DFT results

Compound; Space group; Method; R at λ = 450 nm [%]; R at λ = 550 nm [%]; R at λ = 633 nm [%]; R at λ = 650 nm [%]
Ta4ZnC2As; P-6m2, no. 187; r²SCAN; 47; 49; 52; 53